Calculated properties

Q: What does r2SCAN give for O on As's site next to O on As's site in zinc-blende AlAs (F-43m) (charge +2, C2v symmetry, local vibrational mode: the 4th highest of 10 found about its light atoms, shared by the defect's O and O) (remark: further local modes may be missing)?
A: The angle of the mode eigenvector to a ⟨110⟩ axis at one of the defect's two oxygen atoms is 1 degrees.